Simulation summary

SrFeNO2 in P4/mmm
functional: PET-OMat-S (machine-learned potential)
elastic constant C44: 40.20 GPa
Poisson's ratio (Hill average): 0.268
longitudinal speed of sound in a polycrystal: 5.906 km/s
transverse speed of sound in a polycrystal: 3.323 km/s
elastic Debye temperature: 477.5 K

Co6 Cu1 Ni5 in No. 156
functional: PBE
density: 8.971 g/cm³
mean distance to the nearest neighbour: 2.467 Å
lattice constant a: 2.496 Å
lattice constant c: 24.38 Å
mean distance from the Cu site to its 12 nearest neighbours: 2.524 Å

Ge1 S1 Se1 in No. 9, uniaxial [001] strain of -3%, laterally clamped
functional: PBE
mean distance to the nearest neighbour: 2.297 Å
shortest distance from Se to its first shell of neighbours: 2.389 Å
longest distance from Se to its first shell of neighbours: 2.396 Å

Ge1 N4 Si2 in No. 11, under +2.4% shear between [100] and [010]
functional: GFN1-xTB (tight binding)
calculated smallest direct gap: 3.870 eV

HfTaGe2 in P4/mmm
functional: r2SCAN
density of states within about 0.2 eV of the Fermi level: 0.465 states/eV per atom
mean Fermi velocity: 5.481 10⁵ m/s

C1 Pb1 Sn1 V1 in No. 25
functional: PET-MAD-S 1.6 (machine-learned potential)
volume: 23.1 Å³ per atom

cuprous iodide in No. 156, -2% (0001) biaxial strain
functional: GLLB-SC
calculated smallest direct gap: 2.944 eV
experimental value: unstrained CuI (sphalerite, F-43m): band gap 2.95 eV (298 K, direct)

chalcopyrite NaPN2 in I-42d, -0.8% biaxial strain in the (001) plane
functional: PBEsol
mean electron mass: 0.81 electron masses

In1 Ni2 O6 Sb1 in No. 146, +3% biaxial strain parallel to (0001), zero out-of-plane strain
functional: PBE
net moment: 0.00 μB per atom

InS, sheet, +1.6% uniaxial strain in its plane, at right angles to a shortest lattice vector
functional: PBEsol
energy relative to the unstrained cell: 1.389 meV/atom
uniaxial stress, positive in tension: 0.906 N/m

Ag3 Pt1 Sn4 in No. 10
functional: PBE
density of states within about 0.2 eV of the Fermi level: 0.365 states/eV per atom

YIn4N5 in C2/m
functional: r2SCAN
energy of formation: -0.35 eV per atom

Hf1 Se1 Te1 in No. 156, at a pressure of 2 GPa
functional: r2SCAN
calculated band gap: 0.00 eV

TlAsGe2N4 in I-4, at 2 GPa
functional: PBEsol
volume: 13.6 Å³ per atom

C1 Pb9 in No. 82
functional: LAK
remark: doubtful: it includes the strain energy of another functional's geometry
energy of formation: 0.39 eV per atom

trigonal indium sulphide in No. 164
functional: PET-OMat-S+D3(BJ) (machine-learned potential)
elastic constant C44: 12.82 GPa
Poisson's ratio (Hill average): 0.272